First-principles data

Crystal	Symmetry	Case	Theory	Remark	Result
Ta2Fe3Ni	R-3m	W substituting for Ta, 1 in 8	HLE17	-	DOS within ~0.4 eV of EF 1.143 states/eV per atom; spin polarisation in the vicinity of the Fermi level -10.22 %; net spin magnetisation per cell 20.4 μ_B; largest local magnetic moment (spin contribution) 2.288 μ_B
Hg2 S5 Zn3	Imm2, orthorhombic	(100) face, film thickness 5.9 Å	HISS+SOC	doubtful: it includes the strain energy of another functional's geometry	γ_surf 0.4 J m-2
C1 Ti1 V2	Cmcm, orthorhombic	(010) face, film thickness 8.6 Å	r2SCAN	-	γ_surf 2.7 J m-2
Al2 Ga5 In1 N8	C222, orthorhombic	neutral Ga vacancy defect (Vac_{Ga}) (site 2 of 3), 32-site supercell, all Δμ = 0 relative to the elemental phases	LDA	doubtful: it includes the strain energy of another functional's geometry	E_f 7.7 eV
Ag3 Al2 Zn4	C2/m, monoclinic	neutral Ag vacancy defect (Vac_{Ag}) (next to 2 Ag, 3 Al and 7 Zn), cell size N_atoms = 36	LDA	-	DOS within ~0.4 eV of EF 0.319 states/eV per atom
As1 Cu3 Pd4	I4/mmm, tetragonal	Ge-on-As substitution (Ge_{As}), on 1 of 4 sublattice sites	r2SCAN	-	lattice parameter a 4.373 Å; c lattice constant 11.39 Å; average distance from the dopant site to its 14 nearest neighbors 2.777 Å; per-atom volume change ΔV/V0 -0.357 %
Ni1 Pd1 Sn2	P-3m1, trigonal	-	r2SCAN	-	E_f -0.3 eV per atom
thallous oxide	R-3m, rhombohedral	two-dimensional structure, 4 monolayers	LDA	-	computed Eg 0.6 eV